DFT-HSE06 predicts that Pt2Cu13(010) surface (P-1) (thickness t = 10.7 Å) has an electron work function of 4.49 eV.

HISS gives a free-standing 2D crystal of HfSn2S3Se3 a calculated largest eigenvalue gap in the neighborhood of the Fermi level of 1.645 eV and a calculated gap between the highest occupied and lowest unoccupied levels of 1.645 eV.

optPBE-vdW gives Co2ZnSn4(10-11) surface (R-3m) (thickness t = 10.8 Å) an electron work function of 4.50 eV.

DFT-r2SCAN predicts that Mn substituting for Pt in PtAuCu6 (P4/mmm) (1 in 4) has an electronic DOS in a window of about ±0.4 eV centered on the Fermi energy of 0.286 states/eV per atom, a spin polarisation near the Fermi level of -14.66 %, a net spin magnetic moment per cell of 4.36 μB and a maximum local spin moment of 4.086 μB.

DFT-HSE06 predicts that Ta3W2Mo3 (Immm) (remark: doubtful: it includes the strain energy of another functional's geometry) has a heat of formation of -0.19 eV atom⁻¹.

DFT (LDA) predicts that substitutional Al on the Si site (site 5 of 5) in Sn5Ge2Si5 (P3m1) (1/15 substitution) has a substitution energy of -0.28 eV.

HISS+SOC predicts that marcasite-type platinum dibismuthide (remark: doubtful) has an electronic DOS in a window of about ±0.2 eV centered on the Fermi energy of 0.322 states/eV per atom.

EAM (force field) predicts that WMoPt4(110) surface (P4/mmm) (thickness t = 3.9 Å) has a γ_surf of 2.33 J/m2.